Computed values

MgNi₃C (Pm3̄m); r²SCAN (remark: doubtful: the cells may be in different spin or electronic states, so their differences needn't come from the stated change); density of states within about 0.4 eV of the Fermi energy: 0.708 states/eV per atom
TlK₃F₄ (Pm3̄m); GGA-PBEsol; heat of formation: -2.44 eV per atom
Sc4PSe3 (Pm-3m), +1% biaxial strain in the (111) plane; DFT-LDA; V/N: 18.9 Å³/atom
ordered Ta₀.₂₅Nb₀.₇₅ (P4/nmm); SevenNet-0 (machine-learned potential); heat of formation: -0.01 eV per atom
ZnNi₄Sc (F4̄3m); HSE; V/N: 12.6 Å³/atom
CoRhReSi (F4̄3m), lattice fixed to that of MnRhCoSi; PBEsol+SOC; calculated Eg: 0.00 eV
PtCuTiMg (F4̄3m); AM05; density of states within about 0.2 eV of the Fermi energy: 0.797 states/eV per atom; avg. Fermi velocity vF: 3.178 10⁵ m/s
HgP2 (P63/mmc); rVV10; calculated smallest direct gap: 0.732 eV